First-principles data

HSE06+D3(BJ) predicts that C₅P₄ [R3c, no. 161] has an electron band mass of 1.61 m₀.
DFT-PBEsol gives CsRbMgI₄ [Cmmm, no. 65] (remark: doubtful) a harmonic average of the effective mass of holes over crystal directions of 1.071 m₀.